Calculated properties

## hafnium lanthanum oxide glass (La/(Hf+La) = 0.44)
r2SCAN+rVV10 results
remark: a learned potential made the glass
specific heat capacity in the harmonic approximation at 500 K: 0.334 J/g·K
specific heat capacity in the harmonic approximation at 600 K: 0.343 J/g·K